Computed values

Q: What does r2SCAN give for Ge4LuNb in Amm2?
A: The DOS within ~0.2 eV of EF is 0.220 states/eV per atom.

Q: What does LDA give for CuRhTa2 in P4/mmm?
A: The DOS within ~0.2 eV of EF is 0.936 states/eV per atom and the mean Fermi speed is 4.071 10⁵ m/s.

Q: What does HSE06 give for LuN2Ti in R-3m (at the lattice parameters of YTiN2)?
A: The DOS within ~0.2 eV of EF is 0.272 states/eV per atom and the mean Fermi speed is 6.779 10⁵ m/s.

Task: estimate the SOGGA result for Ca6Mg2N in Fm-3m.
Answer: DOS within ~0.2 eV of EF 0.845 states/eV per atom

Q: What does r²SCAN+D3(BJ) give for Al2HfN2 in R-3m (at the lattice parameters of Sc2HfN2)?
A: The DOS within ~0.2 eV of EF is 0.252 states/eV per atom.

Task: estimate the HSE06 result for C3Hf2Ti in I4/mmm.
Answer: DOS within ~0.2 eV of EF 0.086 states/eV per atom

Q: What does OFR2 give for Br6Na2Ru in Fm-3m?
A: The DOS within ~0.2 eV of EF is 0.513 states/eV per atom, the spin polarization near the Fermi level is -99.69 % and the largest atomic spin magnetic moment is 1.364 μ_B.

Task: estimate the HISS result for AgGaZr in I4mm.
Answer: DOS within ~0.2 eV of EF 0.298 states/eV per atom and mean Fermi speed 6.675 10⁵ m/s

Task: estimate the HSE12s result for CoIn2Pd in Fm-3m.
Answer: DOS within ~0.2 eV of EF 0.193 states/eV per atom, spin polarization near the Fermi level -5.88 % and largest atomic spin magnetic moment 1.987 μ_B

Q: What does PBEsol give for Cu3Pt4 in R3?
A: The DOS within ~0.2 eV of EF is 0.806 states/eV per atom, the GH is 68.41 GPa, the aggregate Young's modulus Y (VRH) is 187.0 GPa, the elastic stiffness constant C11 is 344.5 GPa, the elastic stiffness constant C12 is 187.7 GPa and the elastic stiffness constant C13 is 173.1 GPa.

Q: What does HSE06 give for bcc Li (+1.2% [001] uniaxial strain)?
A: The DOS within ~0.2 eV of EF is 0.400 states/eV per atom, the mean Fermi speed is 10.15 10⁵ m/s, the E_strain is -0.118 meV/atom and the uniaxial stress σ (positive in tension) is -0.033 GPa.

Task: estimate the LDA result for CuIrPt2 in Pmmm.
Answer: DOS within ~0.2 eV of EF 1.101 states/eV per atom and mean Fermi speed 2.831 10⁵ m/s

Task: estimate the PBEsol result for HfZn3 in P4/mmm.
Answer: DOS within ~0.2 eV of EF 0.427 states/eV per atom, GH 46.56 GPa, aggregate Young's modulus Y (VRH) 122.1 GPa, elastic stiffness constant C11 140.3 GPa, elastic stiffness constant C12 95.51 GPa and elastic stiffness constant C13 91.99 GPa

Task: estimate the PBEsol result for Cr3MnTa2 in R-3m (at the lattice parameters of Ta2V3Mn).
Answer: DOS within ~0.2 eV of EF 1.573 states/eV per atom

Q: What does OFR2 give for B2PtRh in I-4m2 (P = 1.5 GPa)?
A: The DOS within ~0.2 eV of EF is 0.470 states/eV per atom and the mean Fermi speed is 4.856 10⁵ m/s.

Task: estimate the HSEsol+SOC result for Mg2HfZrAu4 in P4/mmm.
Answer: DOS within ~0.2 eV of EF 0.420 states/eV per atom

Task: estimate the r2SCAN result for SV in Pnma.
Answer: DOS within ~0.2 eV of EF 0.869 states/eV per atom

Q: What does r2SCAN give for Cu2GeNi2 in P-3m1?
A: The DOS within ~0.2 eV of EF is 0.536 states/eV per atom, the direction-averaged ωp is 6.166 eV, the in-plane Drude plasma frequency is 6.366 eV, the bare c-axis plasma frequency ωp,c is 5.746 eV, the product of resistivity and electron mean free path, averaged over directions is 7.905 10⁻¹⁶ Ω m² and the in-plane ρλ product is 7.538 10⁻¹⁶ Ω m².

Task: estimate the BEEF-vdW result for Al4PtRh3 in Pmmm (P = 6 GPa).
Answer: DOS within ~0.2 eV of EF 0.280 states/eV per atom

Q: What does optB88-vdW give for Al4TaZr in F-43m?
A: The DOS within ~0.2 eV of EF is 0.436 states/eV per atom.

Task: estimate the r²SCAN+D3(BJ)+SOC result for S3SeSnTi in Pm.
Answer: DOS within ~0.2 eV of EF 0.152 states/eV per atom

Q: What does LDA give for AlPd in Pm-3m (at the lattice parameters of PdCu)?
A: The DOS within ~0.2 eV of EF is 0.293 states/eV per atom and the mean Fermi speed is 10.76 10⁵ m/s.

Task: estimate the LDA result for Au5Al in Cmmm.
Answer: DOS within ~0.2 eV of EF 0.309 states/eV per atom

Q: What does HSE06 give for NiPdSi2 in Pmc21?
A: The DOS within ~0.2 eV of EF is 0.224 states/eV per atom.

Q: What does WC give for AlCo2Ge2 in P-3m1 (-1% (0001) biaxial strain)?
A: The DOS within ~0.2 eV of EF is 0.363 states/eV per atom.

Task: estimate the HSE06 result for Pd2RhSc in P4/mmm.
Answer: DOS within ~0.2 eV of EF 0.744 states/eV per atom, mean Fermi speed 4.327 10⁵ m/s, GH 69.40 GPa, aggregate Young's modulus Y (VRH) 183.1 GPa, elastic stiffness constant C11 231.1 GPa and elastic stiffness constant C12 136.8 GPa

Q: What does PBEsol give for Cu2Mo in P4/mmm?
A: The DOS within ~0.2 eV of EF is 0.861 states/eV per atom, the direction-averaged ωp is 6.588 eV, the in-plane Drude plasma frequency is 6.191 eV, the bare c-axis plasma frequency ωp,c is 7.317 eV, the product of resistivity and electron mean free path, averaged over directions is 7.462 10⁻¹⁶ Ω m² and the in-plane ρλ product is 8.735 10⁻¹⁶ Ω m².

Task: estimate the optB88-vdW result for AlLu2Pt2 in Immm (at the lattice parameters of Lu2Ni2Al).
Answer: DOS within ~0.2 eV of EF 0.612 states/eV per atom

Task: estimate the r²SCAN+D3(BJ) result for C5Ta2W3 in Amm2.
Answer: DOS within ~0.2 eV of EF 0.494 states/eV per atom

Q: What does HSE12s give for FeGeLa in I41md (remark: not the ground state)?
A: The DOS within ~0.2 eV of EF is 0.082 states/eV per atom, the spin polarization near the Fermi level is 54.68 % and the largest atomic spin magnetic moment is 3.546 μ_B.

Q: What does PBEsol give for TaW3 in P2/m?
A: The DOS within ~0.2 eV of EF is 0.342 states/eV per atom, the mean Fermi speed is 7.877 10⁵ m/s, the GH is 133.5 GPa, the aggregate Young's modulus Y (VRH) is 348.0 GPa, the direction-averaged ωp is 6.701 eV and the product of resistivity and electron mean free path, averaged over directions is 10.22 10⁻¹⁶ Ω m².

Q: What does r²SCAN+D3(BJ) give for Br4CdNb in C2/m (at the lattice parameters of NbCdI4)?
A: The DOS within ~0.2 eV of EF is 0.742 states/eV per atom.